DFT results

DFT-PBE predicts that Nb4AsP3 (space group Cm) has a density of states within about 0.4 eV of the Fermi level of 0.275 states/eV per atom.